First-principles data

Crystal & System & Theory & Remark & Result \\
\hline
aqueous Si-N scission of Si(NHSiH$_3$)(NH$_2$)$_2$-NH$_2$ (SiN cluster model) by 2 HF & 3 further explicit waters, etchant at 1 mol/L, its parts already together, associative path & PBE0-D3(BJ)/SMD//B3LYP-D4 & this method missed its lab check & Gibbs energy of the reactant complex relative to the separated reactants (25 °C) -19.1 kJ/mol; Gibbs energy of the first transition state relative to the separated reactants (Si-F forms, 25 °C) 2.8 kJ/mol; Gibbs energy of the first intermediate relative to the separated reactants (adduct, 25 °C) -52.3 kJ/mol; Gibbs energy of the second intermediate relative to the separated reactants (adduct, 25 °C) -52.5 kJ/mol; Gibbs energy of the second transition state relative to the separated reactants (2 H transfers, 25 °C) -49.5 kJ/mol; Gibbs energy of the third intermediate relative to the separated reactants (adduct, 25 °C) -76.2 kJ/mol \\
HF$_2$⁻/NH$_4$⁺ etching of the Ge-H bond of the Ge(GeH$_3$)$_3$-H cluster (model for Ge) in water & 3 further explicit waters, etchant at 1 mol/L, its parts already together, direct path with no adduct & ωB97M-V/SMD//B3LYP-D4 & this method missed its lab check & Gibbs energy of the reactant complex relative to the separated reactants (25 °C) 17.8 kJ/mol; Gibbs energy of the transition state relative to the separated reactants (Ge-F forms, Ge-H breaks and H transfer, 25 °C) 132.8 kJ/mol; Gibbs energy of the product complex relative to the separated reactants (25 °C) 16.6 kJ/mol \\
aqueous etching reaction in which HF acts with HCl to split the Si–N bond of Si(NH$_2$)F$_2$-NHSiH$_3$ (a model cluster for Si3N4) & 3 further explicit waters, etchant at 1 mol/L, its parts already together, associative path & LC-ωPBE-D3(BJ)/SMD//B3LYP-D4 & this method missed its lab check & Gibbs energy of the reactant complex relative to the separated reactants (25 °C) 10.6 kJ/mol; Gibbs energy of the first transition state relative to the separated reactants (Si-F forms, 25 °C) 14.4 kJ/mol; Gibbs energy of the first intermediate relative to the separated reactants (adduct, 25 °C) -41.3 kJ/mol; Gibbs energy of the second transition state relative to the separated reactants (2 H transfers, 25 °C) -34.6 kJ/mol; Gibbs energy of the second intermediate relative to the separated reactants (adduct, 25 °C) -43.7 kJ/mol; Gibbs energy of the third intermediate relative to the separated reactants (adduct, 25 °C) -111.1 kJ/mol \\
the aqueous cleavage of the Si-Si bond of SiH3-SiH3 (a cluster model of silicon) by water & 4 further explicit waters, in pure water, associative path & LC-ωPBE-D3(BJ)/SMD//B3LYP-D4 & this method missed its lab check & Gibbs energy of the reactant complex relative to the separated reactants (25 °C) 22.7 kJ/mol; Gibbs energy of the first intermediate relative to the separated reactants (adduct, 25 °C) 118.8 kJ/mol; Gibbs energy of the second transition state relative to the separated reactants (Si-Si breaks, 25 °C) 137.6 kJ/mol; Gibbs energy of the second intermediate relative to the separated reactants (with the bond broken and a new group on the center, 25 °C) 124.9 kJ/mol; Gibbs energy of the third transition state relative to the separated reactants (2 H transfers, 25 °C) 125.2 kJ/mol; Gibbs energy of the product complex relative to the separated reactants (25 °C) -42.8 kJ/mol \\
Ge–Ge bond rupture on OH⁻ attack in aqueous medium (germanium represented by the cluster Ge(GeH$_3$)$_2$F–GeH$_3$) & 3 further explicit waters, etchant at 1 mol/L, associative path & ωB97M-V/C-PCM//B3LYP-D4 & this method missed its lab check & Gibbs energy of the reactant complex relative to the separated reactants (25 °C) 18.0 kJ/mol; Gibbs energy of the first intermediate relative to the separated reactants (adduct, 25 °C) -13.3 kJ/mol; Gibbs energy of the second intermediate relative to the separated reactants (with the bond broken and a new group on the center, 25 °C) 48.6 kJ/mol; Gibbs energy of the third transition state relative to the separated reactants (H transfer, 25 °C) 72.6 kJ/mol; Gibbs energy of the product complex relative to the separated reactants (25 °C) 9.0 kJ/mol \\
aqueous-phase Ge–O bond scission in the cluster model Ge(GeH$_3$)$_2$(OH)–OGeH$_3$ of native GeOx, etchant OH⁻ & 3 further explicit waters, etchant at 1 mol/L, associative path & ωB97M-V/C-PCM//B3LYP-D4 & this method missed its lab check & Gibbs energy of the reactant complex relative to the separated reactants (25 °C) 9.6 kJ/mol; Gibbs energy of the first transition state relative to the separated reactants (Ge-O forms and H transfer, 25 °C) 33.3 kJ/mol; Gibbs energy of the intermediate relative to the separated reactants (adduct, 25 °C) 15.1 kJ/mol; Gibbs energy of the second transition state relative to the separated reactants (Ge-O breaks, 25 °C) 26.4 kJ/mol; Gibbs energy of the product complex relative to the separated reactants (25 °C) 3.9 kJ/mol \\
Si–Si bond oxidation in SiH$_2$(SiH$_3$)-SiH$_3$ (Si cluster model) by aqueous HO$_2$⁻ & 6 further explicit waters, etchant at 1 mol/L, multistep oxidation & PBE0-D3(BJ)/SMD//B3LYP-D4 & this method missed its lab check & Gibbs energy of the reactant complex relative to the separated reactants (25 °C) 38.1 kJ/mol; Gibbs energy of the first transition state relative to the separated reactants (Si-O forms, 25 °C) 40.7 kJ/mol; Gibbs energy of the intermediate relative to the separated reactants (with the bond whole, 25 °C) 29.4 kJ/mol; Gibbs energy of the second transition state relative to the separated reactants (Si-O forms, Si-Si breaks and O-O breaks, 25 °C) 53.6 kJ/mol; Gibbs energy of the product complex relative to the separated reactants (25 °C) -468.6 kJ/mol \\
HF$_2$⁻ attack on a WO$_2$(OH)-OWO$_2$OH cluster representing WO$_3$ with W–O bond rupture in aqueous medium & 4 further explicit waters, etchant at 1 mol/L, a path on which the metal first binds the new group & LC-ωPBE-D3(BJ)/SMD//B3LYP-D4 & this method missed its lab check; includes the metal's uptake of water; the metal may hold too few waters; forms with a further bridge, which can be much lower, were left out & Gibbs energy of the reactant complex relative to the separated reactants (25 °C) -64.6 kJ/mol; Gibbs energy of the first transition state relative to the separated reactants (W-F forms and H transfer, 25 °C) -46.1 kJ/mol; Gibbs energy of the first intermediate relative to the separated reactants (with the bond whole and a new group other than water on the metal, 25 °C) -86.7 kJ/mol; Gibbs energy of the second transition state relative to the separated reactants (W-F forms, 25 °C) -60.4 kJ/mol; Gibbs energy of the second intermediate relative to the separated reactants (with the bond whole and a new group other than water on the metal, 25 °C) -108.7 kJ/mol; Gibbs energy of the third transition state relative to the separated reactants (H transfer, 25 °C) -56.8 kJ/mol \\
HO$_2$⁻-mediated Si–H bond oxidation of the Si model cluster Si(SiH$_3$)$_3$–H in water & 2 further explicit waters, etchant at 1 mol/L, multistep oxidation & ωB97M-V/C-PCM//B3LYP-D4 & this method missed its lab check & Gibbs energy of the reactant complex relative to the separated reactants (25 °C) 28.5 kJ/mol; Gibbs energy of the first transition state relative to the separated reactants (Si-O forms, 25 °C) 27.6 kJ/mol; Gibbs energy of the intermediate relative to the separated reactants (adduct, 25 °C) 19.0 kJ/mol; Gibbs energy of the product complex relative to the separated reactants (25 °C) -408.2 kJ/mol \\
aqueous cleavage of the Si-O bond of Si(OH)2-O in the ring Si(OH)2O(SiH2O)3 (a cluster model of SiO2) by OH⁻ with N(CH3)4⁺ & 3 further explicit waters, etchant at 1 mol/L, its parts already together, associative path & ωB97M-V/C-PCM//B3LYP-D4 & this method missed its lab check & Gibbs energy of the reactant complex relative to the separated reactants (25 °C) -23.9 kJ/mol; Gibbs energy of the first transition state relative to the separated reactants (Si-O forms and H transfer, 25 °C) 25.0 kJ/mol; Gibbs energy of the intermediate relative to the separated reactants (adduct, 25 °C) -8.1 kJ/mol; Gibbs energy of the second transition state relative to the separated reactants (Si-O breaks, 25 °C) 15.5 kJ/mol; Gibbs energy of the product complex relative to the separated reactants (25 °C) -33.3 kJ/mol \\
silicon–carbon bond rupture by F⁻ together with NH$_4$⁺ in water for the Si(OH)$_2$F–CH$_3$ cluster representing a low-k organosilicate & 3 further explicit waters, etchant at 1 mol/L, its parts already together, associative path & PBE0-D3(BJ)/SMD//B3LYP-D4 & this method missed its lab check & Gibbs energy of the reactant complex relative to the separated reactants (25 °C) 5.1 kJ/mol; Gibbs energy of the first transition state relative to the separated reactants (Si-F forms, 25 °C) 37.1 kJ/mol; Gibbs energy of the intermediate relative to the separated reactants (adduct, 25 °C) 24.0 kJ/mol; Gibbs energy of the second transition state relative to the separated reactants (Si-C breaks and H transfer, 25 °C) 164.6 kJ/mol; Gibbs energy of the product complex relative to the separated reactants (25 °C) -75.5 kJ/mol \\
acid-hydrolytic rupture of the Si–N linkage of SiF3-NHSi(OH)3 (a molecular model of silicon nitride) by H3O⁺ in aqueous media & with 3 extra explicit water molecules and 1 M etchant, via an associative route & r²SCAN-D4/SMD//B3LYP-D4 & this method missed its lab check & Gibbs energy of the reactant complex relative to the separated reactants (25 °C) 25.6 kJ/mol; Gibbs energy of the first transition state relative to the separated reactants (Si-O forms, 25 °C) 49.9 kJ/mol; Gibbs energy of the first intermediate relative to the separated reactants (adduct, 25 °C) 38.7 kJ/mol; Gibbs energy of the second transition state relative to the separated reactants (H transfer, 25 °C) 43.7 kJ/mol; Gibbs energy of the second intermediate relative to the separated reactants (adduct, 25 °C) 47.9 kJ/mol; Gibbs energy of the third transition state relative to the separated reactants (H transfer, 25 °C) 42.0 kJ/mol \\